Computed values

With rev-vdW-DF2//r²SCAN+rVV10, we obtain for the reaction Cl* → Cl(g) (desorption of a radical) at a surface C atom at a step's edge on stepped 4H-SiC(0001) surface with bilayer steps, H-terminated except at the reaction site (H bonded to a neighbouring C, A = 2.62 nm² per cell) (remark: not checked against measurements) an energy of desorption of 3.31 eV.

With RPBE//r²SCAN+rVV10, we obtain for the reaction Cl* → Cl(g) (desorption of a radical) at a surface Al atom on otherwise H-covered AlN(0001) (H on three top atoms in four, a neighbouring Al bears H, 1.00 nm² cell) (remark: not checked against measurements) an energy of desorption of 4.70 eV.

With r²SCAN+rVV10, we obtain for the reaction NH2* → NH2(g) (desorption of a radical) at a surface Si atom on otherwise H-saturated 4H-SiC(0001) (H bonded to a neighbouring Si, A = 0.98 nm² per cell) (remark: not checked against measurements) an energy of desorption of 4.59 eV.

Calculations on the reaction CH3* → CH3(g) (desorption of a radical) at a surface P atom on InP(001)-(2×2) with H background coverage around the reaction site (one H on each dimer, a neighbouring P bears H, 1.39 nm² cell) with RPBE//r²SCAN+rVV10 (remark: not checked against measurements) yield an energy of desorption of 2.71 eV.

Calculations on the reaction Cl* → Cl(g) (desorption of a radical) at a surface Ga atom on GaN(0001) surface with spectator H adatoms away from the reaction site (three out of four top-layer atoms carry H, as does an Ga next to the site, 1.05 nm² simulation cell) with HSE06-D3(BJ)//r²SCAN+rVV10 (remark: not checked against measurements) yield an energy of desorption of 4.76 eV.

With RPBE//r²SCAN+rVV10, we obtain for the reaction C2H5* → C2H5(g) (desorption of a radical) at a surface Al atom on AlN(0001) surface with spectator H adatoms away from the reaction site (three out of four top-layer atoms carry H, as does an Al next to the site, 1.00 nm² simulation cell) (remark: not checked against measurements) an energy of desorption of 2.84 eV.

Calculations on the reaction Cl* → Cl(g) (desorption of a radical) at a surface As atom on otherwise clean GaAs(001)-c(4×4)β (a neighbouring As bears nothing, the dimer is the middle one of its block, 1.28 nm² cell) with HSE06-D3(BJ)//r²SCAN+rVV10 (remark: not checked against measurements; the surface rearranged as it relaxed) yield an energy of desorption of 1.92 eV.

With HSE06-D3(BJ)//r²SCAN+rVV10, we obtain for the reaction CH3* → CH3(g) (desorption of a radical) at a surface N adatom on otherwise hydrogen-covered (0001) surface of InN in its (2 × 2) reconstruction with nitrogen adatoms (H bonded to a neighbouring In, A = 1.30 nm² per cell) (remark: not checked against measurements) an energy of desorption of 3.93 eV.

Calculations on the reaction Cl* → Cl(g) (desorption of a radical) at a surface In atom on otherwise clean InP(001) with the (2×4) mixed-dimer reconstruction (with a bare neighbouring P atom, 2.77 nm² surface cell) with r²SCAN+rVV10 (remark: not checked against measurements) yield an energy of desorption of 2.81 eV.

With rev-vdW-DF2//r²SCAN+rVV10, we obtain for the reaction H* → H(g) (desorption of a radical) at a surface N atom on H/GaN(0001̄) (0.75 ML H coverage, 1.05 nm² surface cell) (remark: not checked against measurements) an energy of desorption of 4.81 eV.